First-principles data

reaction of the HF2⁻ anion with Sn(OH)3–OSn(OH)3 (model compound for SnO2) that cleaves the Sn–O linkage in water, without additional explicit water molecules, etchant 1 mol L⁻¹, route in which the metal binds the incoming group first | PBE0-D3(BJ)/SMD//B3LYP-D4 (remark: this method missed its lab check; the change with temperature is unreliable; the metal has fewer neighbors than in many solids, so may react far more easily than its film; the metal may hold too few waters; with so few waters the barrier may be far off; ωB97M-V's barriers on metals are below measured ones; forms with a further bridge, which can be much lower, were left out) | log10 of the per-bond transition state theory rate in s⁻¹ at 80 °C in 1 M etchant: 6.2
Si–H oxidation in Si(SiH3)(OH)2–H (Si cluster model) by CH3CO3H(aq), multistep oxidation in 1 M etchant with 3 extra explicit solvent waters | ωB97M-V/SMD//B3LYP-D4 (remark: this method missed its lab check; the change with temperature is unreliable) | log10 of the per-bond transition state theory rate in s⁻¹ at 80 °C in 1 M etchant: -3.6
oxidation of Si(OH)3-H at the Si-H bond by aqueous H2O2 in the presence of NH3, 3 more explicit waters, c(etchant) = 1 mol/L, etchant preassembled, oxidation in multiple steps | LC-ωPBE-D3(BJ)/SMD//B3LYP-D4 (remark: this method missed its lab check; the change with temperature is unreliable) | log10 of the Eyring rate constant per bond (s⁻¹) at 80 °C and 1 M preassociated etchant: -4.6
aqueous cleavage of the Si-Si bond of SiH2-SiH2 in the ring SiH2(SiH2)5 (a cluster model of amorphous silicon) by HF, explicit solvation by 3 further H2O, 1 mol dm⁻³ etchant, by an associative mechanism | PBE0-D3(BJ)/SMD//B3LYP-D4 (remark: this method missed its lab check; the change with temperature is unreliable) | log10 of the per-bond transition state theory rate in s⁻¹ at 80 °C in 1 M etchant: -4.1